Relaxed structures from a DFT study of these cases:
- Ru in place of one Si atom 0.4 Å below the Sc-terminated ScSi(010) surface; axes c < a < b
- Ru in place of one Si atom 2.1 Å below the Sc-terminated ScSi(010) surface; axes c < a < b
- Ru in place of one Si atom 5.4 Å below the Sc-terminated ScSi(010) surface; axes c < a < b

They can include metastable forms, forms that only their symmetry keeps from distorting, and reference structures, such as a clean host or a free molecule. Many lattices were held, and may come from another functional. Learned potentials proposed many of the starting structures, and made any amorphous part.

A slab (1 Ru, 24 Sc and 23 Si atoms), relaxed in rev-vdW-DF2 with the first 16 atoms held:
48
Lattice="7.9506 0 0 -3.9753 7.3165 0 0 0 26.1" pbc="T T F"
Sc 1.988 2.744 5.5
Sc 5.963 2.744 5.5
Sc -1.988 6.402 5.5
Sc 1.988 6.402 5.5
Si 0 0.915 6.062
Si 3.975 0.915 6.062
Si 0 4.573 6.062
Si 3.975 4.573 6.062
Si 0 2.744 7.682
Si 3.975 2.744 7.682
Si 0 6.402 7.682
Si 3.975 6.402 7.682
Sc 1.988 0.915 8.244
Sc 5.963 0.915 8.244
Sc -1.988 4.573 8.244
Sc 1.988 4.573 8.244
Sc -0.002 2.744 10.436
Sc 3.973 2.743 10.436
Sc -0.002 6.402 10.43
Sc 3.973 6.402 10.43
Si 1.985 0.915 10.995
Si 5.962 0.915 10.995
Si -1.991 4.572 10.995
Si 1.987 4.572 10.995
Si 1.985 2.744 12.608
Si 5.96 2.744 12.608
Si -1.997 6.402 12.606
Si 1.992 6.402 12.606
Sc -0.002 0.924 13.188
Sc 3.973 0.903 13.179
Sc -0.003 4.585 13.179
Sc 3.973 4.563 13.188
Sc 1.984 2.744 15.374
Sc 5.959 2.745 15.374
Sc -2.028 6.403 15.365
Sc 2.021 6.403 15.365
Si 3.972 0.892 15.927
Si -0.003 4.598 15.927
Si -0.004 0.925 15.97
Si 3.971 4.565 15.97
Si 3.972 2.671 17.561
Si -0.004 2.818 17.56
Si -0.003 6.403 17.567
Ru 3.972 6.403 17.628
Sc 1.878 0.85 18.064
Sc 6.065 0.85 18.064
Sc -2.098 4.64 18.064
Sc 2.091 4.64 18.064

A slab (1 Ru, 24 Sc and 23 Si atoms), relaxed in rev-vdW-DF2 with the first 16 atoms held:
48
Lattice="7.9506 0 0 -3.9753 7.3165 0 0 0 26.1" pbc="T T F"
Sc 1.988 2.744 5.5
Sc 5.963 2.744 5.5
Sc -1.988 6.402 5.5
Sc 1.988 6.402 5.5
Si 0 0.915 6.062
Si 3.975 0.915 6.062
Si 0 4.573 6.062
Si 3.975 4.573 6.062
Si 0 2.744 7.682
Si 3.975 2.744 7.682
Si 0 6.402 7.682
Si 3.975 6.402 7.682
Sc 1.988 0.915 8.244
Sc 5.963 0.915 8.244
Sc -1.988 4.573 8.244
Sc 1.988 4.573 8.244
Sc -0.002 2.746 10.431
Sc 3.973 2.744 10.437
Sc -0.002 6.395 10.431
Sc 3.973 6.398 10.437
Si 1.986 0.912 10.99
Si 5.961 0.912 10.99
Si -1.991 4.571 10.998
Si 1.986 4.57 10.998
Si 1.988 2.74 12.596
Si 5.958 2.74 12.595
Si -1.993 6.401 12.596
Si 1.987 6.401 12.596
Sc -0.003 0.934 13.189
Sc 3.973 0.89 13.19
Sc -0.003 4.57 13.178
Sc 3.972 4.571 13.261
Sc 2.036 2.749 15.371
Sc 5.906 2.749 15.371
Sc -2.045 6.389 15.371
Sc 2.036 6.389 15.371
Si -0.004 4.57 15.936
Si 3.971 0.858 15.964
Si -0.005 0.963 15.965
Ru 3.97 4.569 16.033
Si 3.97 2.666 17.61
Si -0.004 2.76 17.594
Si -0.004 6.379 17.595
Si 3.971 6.472 17.611
Sc -2.041 4.569 17.948
Sc 2.032 4.569 17.949
Sc 1.983 0.911 18.051
Sc 5.959 0.911 18.051

A slab (1 Ru, 24 Sc and 23 Si atoms), relaxed in rev-vdW-DF2 with the first 16 atoms held:
48
Lattice="7.9506 0 0 -3.9753 7.3165 0 0 0 26.1" pbc="T T F"
Sc 1.988 2.744 5.5
Sc 5.963 2.744 5.5
Sc -1.988 6.402 5.5
Sc 1.988 6.402 5.5
Si 0 0.915 6.062
Si 3.975 0.915 6.062
Si 0 4.573 6.062
Si 3.975 4.573 6.062
Si 0 2.744 7.682
Si 3.975 2.744 7.682
Si 0 6.402 7.682
Si 3.975 6.402 7.682
Sc 1.988 0.915 8.244
Sc 5.963 0.915 8.244
Sc -1.988 4.573 8.244
Sc 1.988 4.573 8.244
Sc 0.028 2.744 10.446
Sc 3.943 2.744 10.445
Sc -0.002 6.402 10.424
Sc 3.973 6.402 10.424
Si 1.985 0.904 11.023
Si 5.961 0.938 10.994
Si -1.99 4.549 10.995
Si 1.985 4.583 11.023
Si 5.96 2.744 12.603
Si -1.991 6.358 12.574
Si 1.984 6.446 12.575
Ru 1.985 2.743 12.685
Sc 0.052 0.939 13.18
Sc 3.917 0.939 13.18
Sc 0.052 4.548 13.18
Sc 3.917 4.549 13.181
Sc 1.983 2.742 15.346
Sc 5.958 2.742 15.383
Sc -1.992 6.392 15.366
Sc 1.983 6.408 15.366
Si -0.014 0.907 15.959
Si 3.979 0.907 15.959
Si -0.014 4.576 15.96
Si 3.979 4.577 15.96
Si -0.012 2.741 17.628
Si 3.977 2.741 17.629
Si -0.005 6.4 17.618
Si 3.97 6.4 17.618
Sc 1.982 0.917 17.993
Sc 5.958 0.907 18.022
Sc -1.993 4.576 18.023
Sc 1.982 4.566 17.994
